Calculated properties

## SnSi3CGe3 in R3m
LDA results
formation energy: 0.2 eV/atom

## triclinic As₂S₃SeSr in P1
TM results
formation energy: -0.7 eV/atom

## ZrPd5Zn4 in P4/mmm
r2SCAN results
formation energy: -0.6 eV/atom

## Bi2SnO5 in Cmc21
LAK results
remark: doubtful: it includes the strain energy of another functional's geometry
formation energy: -1.5 eV/atom

## rhombohedral ClF₆Na₃Sn₂ in R-3c
r2SCAN+rVV10 results
remark: doubtful: it includes the strain energy of another functional's geometry
formation energy: -2.6 eV/atom

## Fe2CoNi5 in Cmmm
r2SCAN results
formation energy: -0.1 eV/atom

## W2Ru2Cu3Ni in Fmmm
r2SCAN+rVV10 results
formation energy: 0.2 eV/atom

## Hf2TiS4Se2 in C2/m
SevenNet-0+D3(BJ) (machine-learned potential) results
formation energy: -1.5 eV/atom

## monoclinic Au₂Bi₂Sn in P2₁/m
PBEsol results
formation energy: 0.0 eV/atom

## monoclinic ordered Sn₀.₅Ge₀.₅Se₂ in C2/c, nanosheet, 1 layer
r2SCAN results
remark: doubtful: it includes the strain energy of another functional's geometry
formation energy: -0.3 eV/atom

## cubic CoFeGaTi in F-43m
r2SCAN-L results
remark: doubtful: it includes the strain energy of another functional's geometry
formation energy: -0.4 eV/atom

## Nb4Co4Ga2SbAs in I-4
r2SCAN results
formation energy: -0.5 eV/atom

## ScNbCo2 in P4/mmm
LDA results
remark: doubtful: it includes the strain energy of another functional's geometry
formation energy: -0.2 eV/atom

## orthorhombic ordered MgMo₀.₂₅W₀.₇₅N₂ in Imm2
r2SCAN results
formation energy: -1.1 eV/atom

## cubic C₂GeN₄ in Pn-3m
HSE06 results
remark: doubtful: two programs disagree under PBEsol
formation energy: 0.2 eV/atom

## cubic SbSe₈V₄ in F-43m
r2SCAN results
formation energy: -0.8 eV/atom

## tetragonal Pt₇Sb₂Sn in I4/mmm
HSE06 results
remark: doubtful: it includes the strain energy of another functional's geometry
formation energy: -0.5 eV/atom

## tetragonal Ag₂RhZr in I4/mmm
SG4 results
formation energy: -0.4 eV/atom

## tetragonal AgPdTi₈Zn₂ in I4/mmm
HSE06 results
formation energy: -0.2 eV/atom

## RuCo4Cu4 in I4/mmm
PBEsol results
formation energy: 0.2 eV/atom

## orthorhombic MnTa₂W in Pmma
PBEsol results
formation energy: -0.1 eV/atom

## triclinic ordered BiI₂.₅Br₀.₅ in P1
rVV10 results
formation energy: -0.9 eV/atom

## C40 vanadium digermanide in P6₄22
r2SCAN results
formation energy: -0.1 eV/atom

## cubic AgAuScY in F-43m
PET-MAD-S 1.6 (machine-learned potential) results
formation energy: -0.6 eV/atom